Computed values

Within DD-RSH-CAM, the Si interstitial in tellurobismuthite (bismuth telluride) is found to have a nearest-neighbour Si–Te distance, charge state +4 of 2.51 Å and a nearest-neighbour Si–Te distance, charge state +2 of 2.56 Å.